Calculated properties

| compound | space group | case | functional | remark | γ_surf [J/m²] |
|---|---|---|---|---|---|
| Y2In2Te3Se | R3m | (0001) surface | r2SCAN | may be polar | 0.4 |
| InSb2Se4Te2Tl3 | #10 | (102) surface | r2SCAN | - | 0.2 |
| MgZn5Be4S10 | Cm | (110) surface | r2SCAN | - | 0.7 |
| F2Sr2Te | #139 | (103) surface | r2SCAN | - | 0.5 |
| MgIn2S4 | Fd-3m | (100) surface | r2SCAN | may be polar | 0.8 |
| Ba3O9Tb4 | #4 | (100) surface | r2SCAN | - | 0.9 |
| LiO9Sr6Y2 | #162 | (0001) surface | r2SCAN | - | 0.7 |
| N2TaTi | #194 | (20-21) surface | PBEsol | - | 2.3 |